With CCSD(T)//ωB97X-D3(BJ), we obtain for the gas-phase dissociative electron attachment e⁻ + GeMe(OMe)2 → GeMe(OMe) + OCH3⁻ (remark: not checked against measurements) a thermodynamic threshold energy at 0 K of 0.65 eV.